First-principles data

DFT-r2SCAN run on Hf2GeN4 (I-42d, no. 122), uniaxial strain ε = +1.2% along [001] finished: strain-induced change in total energy = 1.402 meV/atom, longitudinal stress in uniaxial tension (+) or compression (−) = 2.849 GPa
MACE-MPA-0 (machine-learned potential) run on Ir2RhAl3 (Cmmm, no. 65), (001) biaxial strain, ε = -1% finished: strain-induced change in total energy = 2.826 meV/atom, average in-plane stress (σxx + σyy)/2 (tensile > 0) = -3.297 GPa
DFT-r2SCAN run on ScGaAlN3 (P3m1, no. 156), (0001) biaxial strain, ε = -0.75% finished: strain-induced change in total energy = 2.174 meV/atom, average in-plane stress (σxx + σyy)/2 (tensile > 0) = -4.586 GPa
rVV10 run on HSbS2 (C2/m), +2.4% biaxial strain in the (010) plane finished: strain-induced change in total energy = 2.989 meV/atom, average in-plane stress (σxx + σyy)/2 (tensile > 0) = 0.848 GPa
DFT-PBEsol run on half-Heusler TiCoSb (F-43m), +2.4% biaxial strain in the (001) plane, other dimensions held finished: strain-induced change in total energy = 20.10 meV/atom, average in-plane stress (σxx + σyy)/2 (tensile > 0) = 7.994 GPa
r²SCAN+D3(BJ) run on GaS (R-3m), +1.12% shear strain between [1-100] and [0001] finished: strain-induced change in total energy = 0.126 meV/atom, shear stress σs = 0.144 GPa
GFN1-xTB (tight binding) run on Pd, uniaxial strain ε = -1.6% along [111] finished: strain-induced change in total energy = 0.549 meV/atom, longitudinal stress in uniaxial tension (+) or compression (−) = -1.136 GPa
DFT-PBEsol run on L12-ordered Au3Cu, +2.4% [110]/[001] shear strain finished: strain-induced change in total energy = 0.440 meV/atom, shear stress σs = 0.799 GPa
DFT-r2SCAN run on AlBP2 (R3m), +1.2% shear strain between [1-100] and [0001] finished: strain-induced change in total energy = 0.491 meV/atom, shear stress σs = 0.819 GPa
DFT-HSE06 run on BaAsF (Cmcm, no. 63), (001) biaxial strain, ε = -2% finished: strain-induced change in total energy = 6.254 meV/atom, average in-plane stress (σxx + σyy)/2 (tensile > 0) = -2.214 GPa
WC run on cubic perovskite RbMgCl3, (110) biaxial strain, ε = -0.5% finished: strain-induced change in total energy = 0.253 meV/atom, average in-plane stress (σxx + σyy)/2 (tensile > 0) = -0.331 GPa
DFT-r2SCAN run on rock-salt MgSe (Fm-3m, no. 225), (001) biaxial strain, ε = -3% finished: strain-induced change in total energy = 18.44 meV/atom, average in-plane stress (σxx + σyy)/2 (tensile > 0) = -5.160 GPa
optB86b-vdW run on 2H-WS2 (P63/mmc, no. 194), uniaxial strain ε = -1% along [1-100] finished: strain-induced change in total energy = 1.374 meV/atom, longitudinal stress in uniaxial tension (+) or compression (−) = -2.379 GPa
GAM run on antiperovskite Ca3SnO (Pm-3m, no. 221), uniaxial strain ε = -4.5% along [111] finished: strain-induced change in total energy = 18.25 meV/atom, longitudinal stress in uniaxial tension (+) or compression (−) = -5.428 GPa
r²SCAN+D3(BJ) run on Mg3CdO4 (Pmmm, no. 47), +1.5% [100] uniaxial strain, lateral dimensions fixed finished: strain-induced change in total energy = 2.170 meV/atom, longitudinal stress in uniaxial tension (+) or compression (−) = 4.441 GPa
DFT-r2SCAN run on MgAg2SnSe4 (I-42m, no. 121), (100) biaxial strain, ε = +0.5% finished: strain-induced change in total energy = 0.155 meV/atom, average in-plane stress (σxx + σyy)/2 (tensile > 0) = 0.180 GPa
DFT (LDA) run on Ga2Al2P3Sb (R3m, no. 160), +6.75% [0001]/[1-100] shear strain finished: strain-induced change in total energy = 12.43 meV/atom, shear stress σs = 2.772 GPa
DFT-PBEsol run on MgZn5O6 (P-3m1, no. 164), uniaxial strain ε = -0.5% along [0001] finished: strain-induced change in total energy = 0.179 meV/atom, longitudinal stress in uniaxial tension (+) or compression (−) = -1.180 GPa
PET-MAD-S 1.6 (machine-learned potential) run on NbPt2 (Immm, no. 71), (001) biaxial strain, ε = +0.8% finished: strain-induced change in total energy = 2.337 meV/atom, average in-plane stress (σxx + σyy)/2 (tensile > 0) = 2.872 GPa
TM run on FeSi (Pm-3m, no. 221), (110) biaxial strain, ε = +2% finished: strain-induced change in total energy = 10.97 meV/atom, average in-plane stress (σxx + σyy)/2 (tensile > 0) = 8.371 GPa
DFT-r2SCAN run on ZnSiN2 (I-42d, no. 122), (001) biaxial strain, ε = +0.5% finished: strain-induced change in total energy = 0.445 meV/atom, average in-plane stress (σxx + σyy)/2 (tensile > 0) = 1.417 GPa
PET-MAD-S 1.6 (machine-learned potential) run on Pb2Cd2S3Se (R-3m, no. 166), +1.2% [1-100]/[0001] shear strain finished: strain-induced change in total energy = 0.387 meV/atom, shear stress σs = 0.417 GPa
DFT-PBEsol run on HgZn2SeTe2 (Imm2, no. 44), uniaxial strain ε = +1% along [010] finished: strain-induced change in total energy = 0.500 meV/atom, longitudinal stress in uniaxial tension (+) or compression (−) = 0.570 GPa
DFT-r2SCAN run on CdGaSbS (R3m), -2.4% biaxial strain in the (11-20) plane finished: strain-induced change in total energy = 11.37 meV/atom, average in-plane stress (σxx + σyy)/2 (tensile > 0) = -2.704 GPa